With r2SCAN meta-GGA, we obtain for a V_O filled by two H in amorphous In-Zn-O, In:Zn = 2:1 (remark: a learned potential made the glass; not checked against measurements) a SD over sites of the vacancy-filling reaction energy per H atom, H<sub>2</sub> gas as source, charge 0 before and 0 after filling, E<sub>F</sub> = E<sub>CBM</sub> of 0.14 eV and a SD over sites of the vacancy-filling reaction energy per H atom, H<sub>2</sub> gas as source, charge +2 before and 0 after filling, E<sub>F</sub> = E<sub>CBM</sub> of 0.54 eV.

Calculations on an N atom (bonded to H and 2 Si; donating an H bond to O) of intact adsorbed SiMe3(NHSiMe3) on (2×2)-O_fcc/Ir(111) at θ_O = 0.25 (θ = 0.98 nm⁻²) with r²SCAN ΔSCF on r²SCAN+rVV10 geometries (remark: not checked against measurements) yield a core-level N 1s binding-energy shift (relative to N bonded to H and 2 Si in gaseous SiMe3(NHSiMe3), after adding the adsorbate-free surface's work function) of -0.57 eV, an initial-state part of the N 1s shift (relative to N bonded to H and 2 Si in gaseous SiMe3(NHSiMe3), after adding the adsorbate-free surface's work function) of 0.91 eV and a final-state (screening) part of the N 1s shift (relative to N bonded to H and 2 Si in gaseous SiMe3(NHSiMe3), after adding the adsorbate-free surface's work function) of -1.48 eV.

With rev-vdW-DF2, we obtain for CH<sub>2</sub>CHCC* → CHCHCC* + H* on Mo(110) a C-H bond length in the transition state (breaking bond) of 1.62 angstrom, an absolute value of the transition-state imaginary frequency, frozen slab of 1010 cm⁻¹, a net Bader charge on the adsorbate in the activated complex of -1.88 e and a ZPE(TS) − ZPE(reactant state) of -0.15 eV.

Calculations on gaseous C6H5NH2 with ωB97X-D3(BJ) yield a dipole moment of 1.51 D.

With RPBE on rescaled r²SCAN geometries, we obtain for a self-supporting film (orientation (110), thickness 0.67 nm) of wolfram [Im-3m] (thickness: 3 atomic layers, adsorbate: H (ordered, top side only), coverage: 7 atoms/nm²) (remark: this method missed its lab check on elements' work functions) a work function Φ averaged over both faces of 4.61 eV.

With a collision-limit estimate on PBE0-D3(BJ), we obtain for the gas-phase reaction ZnCl2(py) → ZnCl2 + pyridine (py: pyridine) (remark: not checked against measurements) an upper-bound log10 k(p→∞) at 200 °C, with k in s⁻¹ of 5.7, an upper-bound log10 k(p→∞) at 300 °C, with k in s⁻¹ of 7.7 and an upper-bound log10 k(p→∞) at 400 °C, with k in s⁻¹ of 9.2.

With r2SCAN meta-GGA, we obtain for HfO<sub>2</sub>, tetragonal, S.G. P42/nmc, 9.38% of cation sites occupied by Si (zero external stress, random alloy modelled by one Hf<sub>29</sub>Si<sub>3</sub>O<sub>64</sub> SQS) (remark: not checked against measurements; the tetragonal cell is distorted, and is tetragonal only on average) a calculated band gap E<sub>g</sub> (counting any defect levels) of 5.00 eV.

With ωB97M-V//PBE0-D3(BJ), we obtain for the gas-phase reaction Ge(OMe)4 → Ge(OMe)3 + OMe (remark: not checked against measurements) a ΔH<sub>diss</sub>(298 K) of the bond of 370.4 kJ mol⁻¹, a reaction Gibbs free energy at 298 K and 1 bar of 316 kJ mol⁻¹, a reaction Gibbs free energy at 500 K and 1 bar of 278 kJ mol⁻¹ and a reaction Gibbs free energy at 700 K and 1 bar of 240 kJ mol⁻¹.

Calculations on the reaction O-H* + PH2(tBu) → O-PH(tBu)* + H2 (PH2(tBu) = (tert-butyl)phosphine) on amorphous Al<sub>2</sub>O<sub>3</sub> film surface with an areal OH density of 7.2/nm² (in-plane cell area 1.11 nm²) with rev-vdW-DF2//r²SCAN+rVV10 (remark: r2SCAN+rVV10 missed its lab check on barriers; a lower path may exist; one patch of a glass that a learned potential made; the slab has a lower form) yield a ΔE‡ (from the adsorbed state) of 2.47 eV and an apparent barrier (transition state vs. separated reactants) of 1.61 eV.

Calculations on a Gd substitutional on C (Gd<sub>C</sub>) in zincblende carborundum with DD-RSH-CAM (remark: this charge state isn't settled) yield a Gd–C nearest-neighbour bond length for charge +1 of 2.47 angstrom, a Gd dopant offset from the lattice site at q = +1 of 0.89 angstrom, a Gd–C nearest-neighbour bond length for charge 0 of 2.47 angstrom and a Gd dopant offset from the lattice site at q = 0 of 0.88 angstrom.

Calculations on the Co interstitial (Co<sub>i</sub>) in hexagonal cadmium monosulfide with HSE06 hybrid DFT (remark: a lower state may be missing; less sure for a partly filled d or f shell; this method missed its lab check) yield a (2+/1+) defect level above the top of the valence band of 0.99 eV and a (2+/1+) defect level below the bottom of the conduction band of 1.24 eV.

Calculations on a free-standing (001) slab of polar orthorhombic (Pca21) Hf<sub>0.5</sub>Zr<sub>0.5</sub>O<sub>2</sub> with 6 cation layers (polar axis c, Hf and Zr in alternate planes, 1×2 cell, with 2 × (OH⁻ added on the positive face and H⁺ added on the negative face), doped with 2 Y for Hf and 1 O vacancy per 53 Å² cell, dopants in the outermost cation layer at the polarization's positive face) with r²SCAN+rVV10 (remark: not checked against measurements; includes a lasting rearrangement of the host) yield a mean effective coordination number (ECoN) of Y of 5.8, a mean Y bond distance of 2.289 angstrom, a mean QTAIM charge of Y of 2.25 e, a smallest yttrium–yttrium spacing of 3.68 angstrom, a shortest Y–V_O distance of 1.91 angstrom and an average bond vector change in regions remote from the dopants of 0.01 angstrom.

Calculations on the aqueous cleavage of the Ge-Ge bond of GeH(GeH3)2-GeH3 (a cluster model of germanium) by HF (3 further explicit waters, etchant at 1 mol/L, direct path with no adduct) with r²SCAN-D4/SMD//B3LYP-D4 (remark: this method missed its lab check) yield a G<sub>rel</sub> of the reactant complex (RC) at 25 °C, with the infinitely separated reactants set to zero of 26.9 kJ mol⁻¹, a ΔG(separated reactants → TS, 25 °C) for concerted Ge–F formation, Ge–Ge cleavage and 4 H transfers of 161.4 kJ mol⁻¹ and a relative Gibbs energy of the post-reaction complex (25 °C, separated reactants as zero) of 50.7 kJ mol⁻¹.

With r²SCAN-D4/SMD//B3LYP-D4 with no outer waters, we obtain for the aqueous conversion of [Pb(OH)(H2O)4]⁺ (roughly square pyramidal, singlet) to [Pb(OH)(H2O)]⁺ (bent, singlet) (balanced by liquid water) (remark: not checked against measurements) a ΔG°(25 °C) of 8.5 kJ mol⁻¹.

With r2SCAN meta-GGA, we obtain for Mg substitution for Si at the Σ11 (113)[1-10] symmetric tilt GB in fluorite CoSi<sub>2</sub> (substitutional at a Si site 1.4 Å from the GB plane, one solute per 0.94 nm²) (remark: not checked against measurements) a solute segregation energy, referenced to a substitutional site in bulk CoSi<sub>2</sub> (negative values favour segregation) of -1.21 eV.

Calculations on NF3 adsorbed on hydroxylated hexagonal La2O3(0001), with 10.0 OH per nm² (coverage 0.83 per nm², intact) with r²SCAN+rVV10 (remark: one of several forms of this termination; the surface is metastable, as it has a lower form; at best metastable, as a reacted form is lower in r2SCAN+rVV10) yield a surface distortion energy of 0.01 eV, a distortion energy of the adsorbate, E<sub>dist</sub>,ads of 0.00 eV, an interaction energy of adsorbate and substrate frozen in their adsorbed geometries of -0.35 eV, a dispersion component of the adsorption energy from the nonlocal correlation functional of -0.21 eV, a ΔZPE of adsorption of 0.02 eV and a highest harmonic wavenumber of the adsorbate of 1033 cm⁻¹.

With LAK + Boltzmann transport with a constant mean free path, we obtain for C15 Al2Ca [Fd-3m] (r2SCAN structure) (remark: the same calculation in r2SCAN missed its lab check) a low-field Hall coefficient R<sub>0</sub> at T = 295 K of 3.15 ×10⁻¹⁰ m³/C.

Calculations on the reaction SiHCl* → SiH* + Cl* on Si-terminated Mo5Si3(110) with optB88-vdW//rev-vdW-DF2 (remark: not checked against measurements) yield a reaction energy relative to isolated adsorbed species, without coadsorbate interactions of -0.33 eV.

Calculations on the coincidence interface of NiAl(110) with Ru(0001) (heterointerface cell of 8:15 surface cells at 30°, Ru lattice strained to fit by -0.2% and -2.2%) with r²SCAN+rVV10 (remark: the same calculation in r2SCAN missed its lab check; an idealized interface) yield a work of adhesion of 4.31 J/m².

With RPBE//rev-vdW-DF2, we obtain for CCCC* on Ni/Si-terminated NiSi(111) (remark: the same calculation in rev-vdW-DF2 missed its lab check) a ΔE<sub>f</sub> [CH<sub>4</sub>(g)/H<sub>2</sub>(g) reference] of 8.61 eV.

Calculations on 6-atom Ir cluster on CH<sub>3</sub>-covered Si(111) with full coverage of one CH<sub>3</sub> on each top-layer Si atom (best structure from the search, no reaction with the substrate) with r²SCAN+rVV10 (remark: this method missed its lab check; may include a change of the surface itself; an atom lies within the surface; includes the cost of raising sunken adatoms to the surface; a larger cell may hold a lower, longer shape; rests on an intact structure that is metastable against reacting with the surface) yield an energy per atom to break the cluster up completely into isolated adatoms on the surface of 0.48 eV and a detachment energy of one atom to an isolated adatom of 1.89 eV.

With r²SCAN+rVV10 on rescaled rev-vdW-DF2 geometries, we obtain for Br in place of one Si atom in the top plane of the Si-terminated TaSi2(10-12) surface (Br relaxes off the site) (remark: the same calculation in rev-vdW-DF2 missed its lab check on pure metals) a formation energy of substitutional Br on the Si site relative to HBr(g) − 1/2 H<sub>2</sub>(g) and Si(s) of -1.00 eV and a ΔE<sub>seg</sub> (this site minus the equivalent site at 4.2 Å depth) of -4.65 eV.

Calculations on the gas-phase addition MoO2I2 + SiH4 → MoH(O)(SiH3O)I2 with ωB97X-D3(BJ) yield an entropy of the singlet transition state relative to the separated reactants at 298 K and 1 bar of -143.2 J/(mol K) and a vibrational zero-point component of Δ‡H on the singlet PES referenced to the separated reactants of 7.0 kJ mol⁻¹.

Calculations on Y single atom + V_Se(top) in free-standing 1T-HfSe<sub>2</sub> monolayer with HSE06+rVV10 on r²SCAN+rVV10 geometries (remark: the same calculation in r2SCAN+rVV10 missed its lab check; may not be converged) yield an E<sub>TS</sub> − E<sub>free</sub> atom for penetration through the sheet of -2.15 eV and a relative energy of the pass-through transition state (zero: adatom on pristine sheet) of 1.99 eV.